compound	case	theory	remark	result
one Si atom on free-standing monolayer h-BN with an O-substituted single B vacancy (its 3 rim atoms replaced by O)	position: landing site	r²SCAN+rVV10	bonds of the sheet break open	distance from the sheet's mid-plane 1.50 Å; Bader charge of Si 1.34 e; magnetic moment in the PAW sphere of Si 0.00 μB; shortest distance from the guest Si to the sheet's O 1.66 Å; shortest distance from the guest Si to the sheet's B 2.07 Å; largest displacement of an atom of the sheet 2.30 Å
one Ar atom on free-standing graphene with a trivacancy	at the transition state for permeation	r²SCAN+rVV10	-	distance from the sheet's mid-plane 0.00 Å; lateral distance from the defect's centre 0.14 Å; Bader charge of Ar 0.15 e; shortest distance from the guest Ar to the sheet's C 1.69 Å; widening of the opening (mean in-plane move of the nearest atoms away from the guest) 0.22 Å; largest displacement of an atom of the sheet 0.22 Å
one S atom on free-standing monolayer 1H-MoS2 with two S vacancies, one in each face and as close as they can be	at the transition state for permeation	r²SCAN+rVV10	bonds of the sheet break open; changing places with one of the sheet's atoms may be far easier	distance from the sheet's mid-plane 0.00 Å; Bader charge of S -0.81 e; magnetic moment in the PAW sphere of S 0.09 μB; shortest distance from the guest S to the sheet's Mo 2.20 Å; largest displacement of an atom of the sheet 0.56 Å; deformation energy of the sheet 3.41 eV
single Br atom on free-standing graphene with a divacancy whose 4 edge carbons are substituted by N	position: landing site	r²SCAN+rVV10	-	distance from the sheet's mid-plane 2.47 Å; Bader charge of Br -0.22 e; magnetic moment in the PAW sphere of Br 0.48 μB; shortest distance from the guest Br to the sheet's N 2.55 Å; largest displacement of an atom of the sheet 0.44 Å; net spin moment 1 μB
isolated Zr atom on substrate-free 1T-PtSe₂ single layer with a cross-layer Se vacancy pair on nearest-neighbour top and bottom sites	at its most stable site	r²SCAN+rVV10	at its deepest site the atom has taken the place of one Pt, which it pushed off; a lower state that displaces an atom of the sheet isn't counted	distance from the sheet's mid-plane 0.24 Å; Bader charge of Zr 1.91 e; Hirshfeld moment of Zr 0.00 μB; net spin moment 0.0 μB; shortest Zr-Pt distance 2.39 Å; shortest Zr-Se distance 2.68 Å
single Sb atom on free-standing monolayer 1H-MoTe₂ with a single Mo vacancy	at the saddle point for penetration through the sheet	r²SCAN+rVV10	-	distance from the sheet's mid-plane 1.82 Å; Bader charge of Sb 0.24 e; Hirshfeld moment of Sb 0.46 μB; net spin moment 1 μB; shortest Sb-Te distance 2.69 Å; deformation energy of the sheet 1.76 eV
single K atom on free-standing monolayer 1H-MoTe₂ with a single Mo vacancy	where the atom settles on the sheet	r²SCAN+rVV10	this method missed its lab check	distance from the sheet's mid-plane 4.40 Å
one Sb atom on free-standing pristine monolayer InSe	at its deepest site	r²SCAN+rVV10	-	distance from the sheet's mid-plane 0.00 Å; Bader charge of Sb -0.54 e; Hirshfeld moment of Sb 0.58 μB; net spin moment 1 μB; shortest Sb-In distance 2.69 Å
Cr adatom on free-standing single-layer 1H-MoS₂ under 2% biaxial tensile strain, with one S vacancy in the top face and one in the bottom face as close as possible	where the atom settles on the sheet	r²SCAN+rVV10	this method missed its lab check	distance from the sheet's mid-plane 2.11 Å
one N atom on free-standing graphene with a divacancy rebuilt as three pentagons and three heptagons	position: landing site	r²SCAN+rVV10	bonds of the sheet break open	distance from the sheet's mid-plane 0.58 Å; Bader charge of N -1.38 e; magnetic moment in the PAW sphere of N 0.00 μB; shortest distance from the guest N to the sheet's C 1.30 Å; largest displacement of an atom of the sheet 0.67 Å; net spin moment 0.00 μB
one B atom on free-standing monolayer 1H-WS2 with two S vacancies, one in each face and as close as they can be	at the transition state for passing through	r²SCAN+rVV10	bonds of the sheet break open	distance from the sheet's mid-plane 0.01 Å; Bader charge of B -0.69 e; magnetic moment in the PAW sphere of B 0.04 μB; shortest distance from the guest B to the sheet's W 1.98 Å; largest displacement of an atom of the sheet 0.39 Å; deformation energy of the sheet 2.18 eV
Ta adatom on free-standing single-layer 1H-MoS₂ under 4% biaxial tensile strain, with one S vacancy in the top face and one in the bottom face as close as possible	where the atom settles on the sheet	r²SCAN+rVV10	this method missed its lab check	distance from the sheet's mid-plane 1.52 Å
single Re atom on free-standing monolayer 1H-MoTe₂ with a single Mo vacancy	at its most stable site	r²SCAN+rVV10	-	distance from the sheet's mid-plane 0.00 Å; Bader charge of Re 0.19 e; Hirshfeld moment of Re 0.40 μB; net spin moment 1 μB; shortest Re-Te distance 2.68 Å
single H atom with free-standing divacancy-containing graphene	at its deepest site	r²SCAN+rVV10	bonds of the sheet break open	distance from the sheet's mid-plane 0.01 Å; Bader charge of H 0.13 e; magnetic moment in the PAW sphere of H 0.01 μB; shortest distance from the guest H to the sheet's C 1.10 Å; largest displacement of an atom of the sheet 0.41 Å; net spin moment 1 μB
one hafnium atom on free-standing monolayer 1H-MoSe₂ with a vacancy of one molybdenum and all its six selenium neighbours	at the saddle point for penetration through the sheet	r²SCAN+rVV10	-	distance from the sheet's mid-plane 0.72 Å; Bader charge of Hf 1.71 e; Hirshfeld moment of Hf 0.01 μB; net spin moment 2 μB; shortest Hf-Se distance 2.63 Å; shortest Hf-Mo distance 3.19 Å
single Sc atom on freestanding 1H-phase MoSe₂ monolayer with both Se atoms removed from each of two neighbouring columns	where the atom settles on the sheet	r²SCAN+rVV10	this method missed its lab check	distance from the sheet's mid-plane 2.15 Å